BaCaSn2Cl8 [#2]
functional: r²SCAN+rVV10
volume per atom: 30.6 Å3/atom

Sr4Ru6O18Cl [#197]
functional: DFT-r2SCAN
average Bader volume per Sr atom: 17.1 Å³
average Bader volume per Ru atom: 9.9 Å³
average Bader volume per Cl atom: 33.7 Å³
average Bader volume per O atom: 13.1 Å³

Ca3MoN4 [#62]
functional: DFT-HSE06
calculated minimum vertical gap between the valence and conduction bands: 3.10 eV
calculated E_g (with SOC): 2.93 eV

lanarkite (Pb2O(SO4))
functional: DFT-r2SCAN
DOS effective mass m_d* of the conduction band: 0.64 m0
N_C (300 K): 1.3e+19 cm⁻³
energy separation to the next conduction band: 0.88 eV
m_h: 2.6 m0
valence band DOS mass: 6.3 m0
hole effective density of states (Nv) at 300 K: 3.9e+20 cm⁻³

La2HfN2Te2 [I4/mmm]
functional: r²SCAN shifted to the HSE06 gap
long-wavelength limit of the optical refractive index n_∞: 3.10
clamped-ion dielectric permittivity ε(∞): 9.61
refractive index at 589 nm: 3.66
birefringence in the long-wavelength limit: 0.085
birefringence Δn at 589 nm: 0.300
lowest photon energy with direct absorption coefficient α_dir ≥ 1 μm⁻¹: 1.68 eV

La2IrCu3Ga4 [P-4m2]
functional: DFT-r2SCAN
Cu 3d orbital occupancy per atom: 9.7
band center ε_3d − E_F of occupied Cu states: -3.31 eV
Ga 4s orbital occupancy per atom: 1.2
band center ε_4s − E_F of occupied Ga states: -6.50 eV
Ga 4p orbital occupancy per atom: 2.3
band center ε_4p − E_F of occupied Ga states: -2.72 eV

Sr2Ga3Al5 [#115]
functional: DFT-r2SCAN
N(E_F): 0.24 per eV per atom

BaSr2MnCl8 [#10]
functional: r²SCAN+U+rVV10
magnitude of the Sr quadrupole coupling constant: 23.6 MHz
highest Sr NQR frequency: 3.93 MHz
V_zz at the Mn nucleus: 1.23 ×10²¹ V/m²
η_Q(Mn): 0.06
magnitude of the Mn quadrupole coupling constant: 9.84 MHz
highest Mn NQR frequency: 2.95 MHz